According to rVV10, triclinic YVS$_{4}$ (P$\bar{1}$, #2) (remark: without LO-TO splitting) has a highest-frequency Γ mode without LO–TO splitting of 508 cm-1.
At the GGA-PBEsol level, orthorhombic LaIrPt (Imma, #74) shows a formation energy from the elements of -0.87 eV/atom.
According to Stillinger-Weber (force field), tetragonal ordered CdS$_{0.2}$Te$_{0.8}$ (I$\bar{4}$, #82) (applied [001]–[110] shear of +3.38%) (remark: without LO-TO splitting) has a highest-frequency Γ mode without LO–TO splitting of 335 cm-1.
According to r2SCAN+D3(BJ), Ti3PtS4Se2Te2 (P1) has a formation energy from the elements of -1.09 eV/atom.
At the r²SCAN level, PdPtSi2 (Pmn21) shows a theoretical density of 9.952 g/cm³, an average nearest-neighbour interatomic distance of 2.423 angstrom, a cell parameter a of 3.559 angstrom, a unit-cell edge length b of 5.585 angstrom, a cell parameter along the c axis of 6.006 angstrom and a ⟨d$_{NN}$⟩ (Pd site, 10-fold coordination) of 2.671 angstrom.
According to WC, rhombohedral CuGePS (R3m, #160) has a formation energy from the elements of -0.24 eV/atom.
According to rVV10, rhombohedral PbAs$_{2}$S$_{4}$ (R$\bar{3}$m, #166) has a formation energy from the elements of -0.30 eV/atom.
According to LDA, monoclinic KNaCdS$_{2}$ (P2/c, #13) has a V/N of 29.8 Å³/atom.